DFT results

Task: estimate the r2SCAN+rVV10 result for H2 adsorbed on a full inhibitor layer of hexafluoroacetylacetone (enol) (bound by Hhfac → C5HO2F6* + ½ H2; 2.5 per nm²) on bare ruthenium(0001) (1.57 nm² cell) (remark: the adsorbed molecule has a nearly broken bond).
Answer: shortest distance from the molecule's H to the surface's Ru 1.72 Å, elongation of the molecule's most stretched H-H bond on adsorption 22 % and net Bader charge of the adsorbed molecule -0.03 e